Computed values

We ran SevenNet-0 (machine-learned potential) on D022 tantalum trialuminide and found that its E_f is -0.32 eV atom⁻¹. In the lab, TaAl3 (I4/mmm) shows a formation enthalpy of -26.1 kcal/mol (298 K).
When ZrTiN₂ (Pmmn) is calculated with PET-OMat-S (machine-learned potential), the E_f is -1.75 eV atom⁻¹.
When NbRu (P4/mmm) is calculated with PET-MAD-S 1.6 (machine-learned potential) (remark: doubtful: it relaxed to a cell whose proportions differ from the given one's by over 8%), the E_f is -0.25 eV atom⁻¹.
We ran LDA on LiAuGa₂ (Fm-3m) and found that its E_f is -0.35 eV atom⁻¹.
We ran PBEsol on Sc₂AlN₃ (Immm) and found that its E_f is -1.78 eV atom⁻¹.
We ran PBE+D3(BJ) on PbCd4Se5 (Imm2) (remark: doubtful: it includes the strain energy of another functional's geometry) and found that its E_f is -0.48 eV atom⁻¹.
We ran PBEsol on SnAl₂SiO₆ (R3) and found that its E_f is -2.43 eV atom⁻¹.
We ran PBEsol on Sn7S2Se5 (R-3m) and found that its E_f is -0.50 eV atom⁻¹.
When KCuZrS₃ (Cmcm) is calculated with PET-OMAD-S+D3(BJ) (machine-learned potential), the E_f is -1.43 eV atom⁻¹.
When YScB₂N₄ (Cm) is calculated with r²SCAN, the E_f is -1.08 eV atom⁻¹.
We ran PBE+U on brownmillerite-type Ca₂MnAlO₅ and found that its E_f is -3.04 eV atom⁻¹.
When ZnCo₂Te₄ (Fd-3m) is calculated with PBEsol (remark: doubtful: it includes the strain energy of another functional's geometry), the E_f is -0.20 eV atom⁻¹.